1. 4H-SiC (P63mc), Ga on C's site, 4H polytype, hexagonal (h) C site, charge +2, 3 unpaired electrons: PBEsol (remark: its small supercell probably lowers the symmetry; from a small supercell, whose images affect the defect strongly) on-site spring constant k_min of gallium in the most compliant direction 14.6 eV/Å², intermediate principal value of the onsite force-constant tensor Φii of the gallium atom 14.9 eV/Å², largest eigenvalue of the on-site force-constant matrix of Ga 15.0 eV/Å²
2. α-Al₂O₃ (R-3c), Ga_Al defect, neutral: PBEsol on-site spring constant k_min of gallium in the most compliant direction 16.9 eV/Å², intermediate principal value of the onsite force-constant tensor Φii of the gallium atom 22.0 eV/Å², largest eigenvalue of the on-site force-constant matrix of Ga 22.0 eV/Å²